DFT results

Compound; Space group; System; Theory; Remark; Result; lab value
AuScSSe; P3m1; sheet, 2 layers; rSCAN; doubtful; electron work function 5.3 eV; -
Sn2SiGe3N8; Pm; -; HSE06 hybrid DFT; doubtful: it includes the strain energy of another functional's geometry; alloy formation enthalpy from the Pm parent compounds SnGe2N4 and SnSi2N4 14.21 meV/atom; -
BaPtSi; P2_13; Fe replacing Pt (Fe_{Pt}), 1 of 8 replaced; DFT (PBE); -; "DOS near EF (about ±0.4 eV) 0.399 states/eV per atom; spin polarization ratio near the Fermi energy -24.87 %; total magnetization of the cell 2.12 Bohr magnetons; maximum local spin moment 2.039 Bohr magnetons"; -
zinc-blende hafnium(IV) carbide; F-43m; (110) surface, 7.1 Å thick film; DFT (PBE); doubtful: it includes the strain energy of another functional's geometry; surface energy 2.0 J m-2; HfC (phase not stated): mean surface energy 1.825 J/m² (1773 K, multiphase equilibrium)
AgCu2; P-3m1; Li replacing Ag (Li_{Ag}), 1 of 9 replaced; r2SCAN meta-GGA; doubtful; DOS near EF (about ±0.4 eV) 0.294 states/eV per atom; -
wurtzite gallium monoarsenide; P6_3mc; (11-20) surface, 8.0 Å thick film; DFT (PBEsol); -; valence band maximum below the vacuum level 5.2 eV; GaAs (F-43m): ionisation energy 5.47 eV (vacuum-cleaved surface)
Hf3N4; I41/amd; Bi substituting for Hf (4-fold site), 1 in 12; DFT (PBE); doubtful: it includes the strain energy of another functional's geometry; ΔE_sub 6.0 eV; -
CaAg; Cmcm; (100) surface, 8.1 Å film; DFT (PBEsol); -; electron work function 2.9 eV; -
BaPd2As2; P4/mmm; -; DFT (PBEsol); -; volume per atom 21 Å^3/atom; -
boron monophosphide; -; Ge replacing B (Ge_{B}) in a sheet, 1 of 16 replaced; r2SCAN meta-GGA; doubtful: it includes the strain energy of another functional's geometry; ΔE_sub 2.0 eV; -
GeSn; P6_3mc; neutral interstitial O (O_{i}), Ge-rich environment, 36 atoms per supercell; rSCAN; doubtful: it includes the strain energy of another functional's geometry; formation energy -1.4 eV; -
hcp aluminium; P6_3/mmc; (10-10) surface, 9.9 Å thick film; MS2; -; electron work function 4.1 eV; Al (phase not stated): work function 4.2 eV (value at 0 K)